{"formula": "tetragonal Hf0.5Zr0.5O2 (P42/nmc) whose cation sites are 12.5% Al and 6.25% Si and whose O sites are 3.12% vacant for charge compensation", "case": "relaxed lattice parameters and positions (zero stress), one Hf13Zr13Al4Si2O62 SQS, no configurational averaging", "xc": "HSE06", "remark": "not checked against measurements; the tetragonal cell is distorted, and is tetragonal only on average", "average high-frequency dielectric constant ε∞": 4.20}
{"formula": "orthorhombic ZrSi2", "sg": "Cmcm", "case": "H bound to the Si vacancy, minimum-energy site among the crystallographically distinct Si positions", "xc": "r²SCAN+rVV10 on rescaled r²SCAN geometries", "remark": "not checked against measurements", "log10 of the vacancy concentration per host atom required to trap 50% of the H at 100 °C": -14.2, "log10 of the vacancy concentration per host atom required to trap 50% of the H at 400 °C": -8.0, "log10 of the vacancy concentration per host atom required to trap 50% of the H at 800 °C": -5.2}
{"formula": "reaction Mo(N(CH3)2)4* + H* → Mo(N(CH3)2)3* + HN(CH3)2* on Si-terminated Mo3Si(110)", "xc": "r²SCAN+rVV10//rev-vdW-DF2", "remark": "the same calculation in rev-vdW-DF2 missed its lab check; an adsorbed state has a lower form, perhaps behind a barrier; the program warned about an electronic state; only an estimate, as no saddle converged", "Ea relative to separately adsorbed reactants [eV]": 1.07}
{"formula": "neutral Cr atom interacting with a neutral Mn atom in vacuum", "case": "ΔE = E_pair − ΣE_atom, lowest electronic state identified", "xc": "scalar-relativistic PBE0", "remark": "not checked against measurements", "interaction potential at an internuclear distance of 1.8 Å [eV]": 1.360, "interaction potential at an internuclear distance of 2 Å [eV]": 0.399, "interaction potential at an internuclear distance of 2.2 Å [eV]": -0.155}